compound	symmetry	theory	result
AuPdF6	No. 2	DFT (r2SCAN)	valence band DOS mass 4.7 mₑ; effective valence band density of states (300 K) 2.5e+20 cm⁻³; VB1–VB2 splitting in the spin channel of the VBM 0.20 eV
Zn9Ni2Ca	No. 141	DFT (r2SCAN)	intensity reflection coefficient at 450 nm 63 %; intensity reflection coefficient at 550 nm 61 %; intensity reflection coefficient at 633 nm 65 %; intensity reflection coefficient at 650 nm 66 %
Ga4In	No. 139	DFT (r2SCAN)	per-atom electron population of the occupied Ga(4p) states 2.0; normalized first moment of the occupied Ga 4p projected density of states about EF -4.02 eV
FeMgAc2O6	No. 12	hybrid DFT (HSE06)	calculated min. direct gap 1.76 eV; calculated energy gap including spin-orbit interaction 1.51 eV
WNbSeS3	No. 6	r²SCAN+rVV10	main component Vzz of the EFG tensor at Se -11.2 ×10²¹ V/m²; ηQ(Se) 0.57
Ag(BF4)3	R3c	hybrid DFT (HSE06)	calculated min. direct gap 1.68 eV
AuAgSr4N	No. 63	DFT (r2SCAN)	mean ε2 over 800–2500 nm (interband only, no Drude term) 18
Mn3Cu3Se8	No. 166	DFT (r2SCAN)	Cu-3d N(EF) per eV per Cu atom 0.48; Mn-3d N(EF) per eV per Mn atom 0.37; Se-4p N(EF) per eV per Se atom 0.65
InMoZr2	No. 123	DFT (r2SCAN)	mean ε2 over 800–2500 nm (interband only, no Drude term) 27
CrRhSbO6	P42nm	r²SCAN+U	average Bader charge of Cr 1.98 e; average Bader charge of Rh 1.68 e; average Bader charge of Sb 3.07 e; average Bader charge of O -1.12 e
Ir4La2GeP3	No. 115	DFT (r2SCAN)	absorption cross section per unit volume of a small sphere in water from 400 to 700 nm 14 μm²/μm³; absorption cross section per unit volume of a small sphere in water from 700 to 1350 nm 6.3 μm²/μm³
Zn11IrMg17	No. 8	DFT (r2SCAN)	per-atom electron population of the occupied Ir(5d) states 8.7; normalized first moment of the occupied Ir 5d projected density of states about EF -2.53 eV; per-atom electron population of the occupied Zn(3d) states 10; normalized first moment of the occupied Zn 3d projected density of states about EF -7.64 eV
FeNi4Pt3	C2/m	DFT (r2SCAN)	E_f -0.12 eV per atom
Rh3Zn5	I4/mmm	DFT (r2SCAN)	absorption cross section per unit volume of a small sphere in water from 400 to 700 nm 21 μm²/μm³; absorption cross section per unit volume of a small sphere in water from 700 to 1350 nm 5.4 μm²/μm³
K2YInCl6	R3	hybrid DFT (HSE06)	calculated band-gap energy 4.49 eV
V3Pd2TeS6	No. 189	DFT (r2SCAN)	average atomic basin volume of palladium from Bader analysis 19.2 Å3; average atomic basin volume of vanadium from Bader analysis 8.9 Å3; average atomic basin volume of tellurium from Bader analysis 25.4 Å3; average atomic basin volume of sulfur from Bader analysis 18.3 Å3